According to PBEsol on HSE06 geometries, the tungsten-scandium pair (WHf–ScHf) in monoclinic HfO$_{2}$ (charge +2, spin 1/2, about C1 symmetry, nucleus: Sc with 7 O at 2.09 to 2.30 Å, part of the defect, 2.18 Å from the atom with the most spin) (remark: transition-metal guests' couplings missed their lab check) has an isotropic ⁴⁵Sc hyperfine coupling constant A$_{iso}$ of -6.70 MHz and a b(⁴⁵Sc) (where A$_{∥}$ = a + 2b) of 0.33 MHz.
At the r2SCAN on HSE06 geometries level, Sc on Ga's site next to interstitial N in wurtzite GaN (space group P63mc) (charge +2, spin 1/2, about Cs symmetry, nucleus: Sc with 6 N at 2.02 to 2.40 Å, part of the defect, 2.36 Å from the atom with the most spin) (remark: transition-metal guests' couplings missed their lab check) shows an isotropic ⁴⁵Sc hyperfine coupling constant A$_{iso}$ of -15.4 MHz and a b(⁴⁵Sc) (where A$_{∥}$ = a + 2b) of 1.30 MHz.
At the DD-PBE0 on HSE06 geometries level, B on Si's site next to Sc on Si's site in 4H-SiC (space group P63mc) (4H polytype, charge -1, spin 1/2, on the hexagonal site of Si and the quasi-cubic site of Si, about Cs symmetry, nucleus: Sc with 5 C at 2.09 to 2.81 Å, part of the defect, 2.15 Å from the atom with the most spin) (remark: transition-metal guests' couplings missed their lab check) shows an isotropic ⁴⁵Sc hyperfine coupling constant A$_{iso}$ of 81.4 MHz and a b(⁴⁵Sc) (where A$_{∥}$ = a + 2b) of 31.0 MHz.
According to DD-PBE0 on HSE06 geometries, the scandium-scandium pair (ScMg–ScMg) in MgO (charge +1, spin 1/2, about D2h symmetry, nucleus: Sc with 6 O at 2.11 to 2.17 Å, part of the defect and with the most spin, mean of 2 alike) (remark: transition-metal guests' couplings missed their lab check; the orbital term is left out, and may be large) has an isotropic ⁴⁵Sc hyperfine coupling constant A$_{iso}$ of -52.0 MHz and a b(⁴⁵Sc) (where A$_{∥}$ = a + 2b) of -20.7 MHz.
At the HSE06 level, the scandium-hafnium pair (ScAl–HfAl) in AlN (charge 0, spin 1/2, about C1 symmetry, nucleus: Sc with 4 N at 2.05 to 2.11 Å, part of the defect and with the most spin) (remark: transition-metal guests' couplings missed their lab check; the orbital term is left out, and may be large) shows an isotropic ⁴⁵Sc hyperfine coupling constant A$_{iso}$ of 23.2 MHz and a b(⁴⁵Sc) (where A$_{∥}$ = a + 2b) of 31.0 MHz.
According to HSE06, the titanium-scandium pair (TiHf–ScHf) in HfZrO$_{4}$ (space group Pc) (polar orthorhombic phase, Hf and Zr in alternate (001) planes, charge 0, spin 1/2, about C1 symmetry, nucleus: Sc with 7 O at 2.10 to 2.32 Å, part of the defect, 2.16 Å from the atom with the most spin) (remark: transition-metal guests' couplings missed their lab check; a lower, rearranged state exists) has an isotropic ⁴⁵Sc hyperfine coupling constant A$_{iso}$ of -14.8 MHz and a b(⁴⁵Sc) (where A$_{∥}$ = a + 2b) of 0.27 MHz.